According to SOGGA, Zn incorporated on the Al sublattice (8-fold site) in intermetallic LaPt4Al3 (space group R-3m, rhombohedral) (1 in 21) has a substitution energy E_sub of 1.1 eV. According to SevenNet-0 (machine-learned potential), Mo substituting for Cr in CrRhAs (space group P31m) (1 in 9) (remark: not the ground state) has a substitution energy E_sub of 0.1 eV. At the MACE-MPA-0 (machine-learned potential) level, Mg incorporated on the Ti sublattice (site 2 of 2) in Ta5Ti3C8 (tantalum titanium carbide) (space group C222, orthorhombic) (1 in 6) shows a substitution energy E_sub of 2.6 eV. According to HSE, Ge substituting for P in In4PAs2Sb (space group P-4m2) (1 in 4) (remark: doubtful: it includes the strain energy of another functional's geometry) has a substitution energy E_sub of 1.5 eV. According to HSE, Hf incorporated on the vanadium sublattice in intermetallic VMo (space group Pm-3m, cubic) (1 in 16) has a substitution energy E_sub of 1.2 eV. According to PET-OMAD-S (machine-learned potential), Zn incorporated on the As sublattice in Ba2Au2SnAs (barium gold tin arsenide) (space group P-6m2, hexagonal) (1 in 4) has a substitution energy E_sub of 1.2 eV. At the r2SCAN+D3(BJ) level, Te incorporated on the Sb sublattice (site 2 of 3) in SbS (space group P-3m1, trigonal) (1 in 18) (remark: doubtful: the cells may differ in a second way, such as a distortion that only some of them made, so their differences needn't come from the stated change) shows a substitution energy E_sub of 0.8 eV. According to GGA-PBEsol, Pb substituting for As (site 3 of 3) in Ca2NbNi3As4 (space group C222) (1 in 12) has a substitution energy E_sub of 2.0 eV.